Computed values

We ran LDA on Ge2LaNiRu [#119] and found that its average DOS within approximately ±0.2 eV of the Fermi level is 0.617 states/eV per atom. We ran r²SCAN on Al6AsN5 [#157] (remark: doubtful) and found that its directionally averaged hole effective mass (harmonic mean) is 1.710 m_0. When the Mn_Mg defect (8-fold site) in AuMg4Sc5 [#123] (substitution level 1/16) is calculated with r²SCAN, the substitution energy E_sub is 0.60 eV. When C3Hf4(11-20) [#166] (film thickness 4.9 Å) is calculated with MACE-MPA-0 (machine-learned potential), the surface energy per unit area is 2.68 J/m^2. We ran vdW-DF2 on the Ru_Nb defect in BaNb2O6 [#55] (substitution level 1/8) and found that its cell spin magnetic moment is 3 μ_B and its highest spin moment of any atom is 1.865 μ_B. When the (110) surface of Fe2Ni3Cu [P4/mmm] (7.0 Å film) is calculated with EAM (force field), the surface energy per unit area is 1.70 J/m^2. When the Cu_Ag defect in AgInZr2 [#123] (substitution level 1/8) is calculated with PBEsol, the average DOS within approximately ±0.4 eV of the Fermi level is 0.786 states/eV per atom. When RbTlBr3 [R-3] is calculated with PBEsol, the calculated largest eigenvalue gap in the neighborhood of the Fermi level is 1.511 eV and the calculated energy gap between occupied and unoccupied states is 0.706 eV. When a 2D form of Hf3S2Se3Te [#8] (1-layer slab) is calculated with r2SCAN+SOC, the calculated energy gap is 0.40 eV. When Ag3Cu2Al3 [R3m] is calculated with LDA, the average DOS within approximately ±0.2 eV of the Fermi level is 0.283 states/eV per atom. When the Hf_Ti defect in Ni2Si6Ti [#164] (substitution level 1/4) is calculated with PBEsol, the substitution energy E_sub is 0.09 eV. When Cd substituting for Ga (site 3 of 3) in InGa3Se4 [P63mc] (1 in 18) is calculated with HSE06+D3(BJ), the calculated largest eigenvalue gap in the neighborhood of the Fermi level is 0.955 eV, the calculated energy gap between occupied and unoccupied states is 0.000 eV and the highest spin moment of any atom is 0.123 μ_B. When ordered Hf2.5Zr0.5Se4 [#1] is calculated with PBEsol, the calculated energy gap is 0.00 eV. When AgCu2Pt(11-20) [#166] (film thickness 6.8 Å) is calculated with BEEF-vdW, the WF is 4.67 eV. When the (010) surface of TaNi4Ga [C2/m] (11.7 Å film) is calculated with r2SCAN+rVV10, the average DOS within approximately ±0.2 eV of the Fermi level is 0.659 states/eV per atom. When Ca3RhCu [P21/m] is calculated with MS-PBEl (remark: doubtful: it includes the strain energy of another functional's geometry), the ΔHf is -0.15 eV atom⁻¹.